Simulation summary

bare β-Ga2O3(010), surface Ga atom (bonded to H and 3 O; 0.2 Å above the adsorbate-free surface's top heavy atom) beside reacted SiH3(NiPr2) (split into C6H16NSi (on Ga and O) and H (on Ga)), coverage 0.73 per nm²; r²SCAN+rVV10 (remark: the surface is metastable, as it has a lower form; other products may be lower); bond distance R(Ga–H): 1.53 angstrom; minimum Ga–O bond length: 1.77 angstrom; d_max(Ga–O): 2.17 angstrom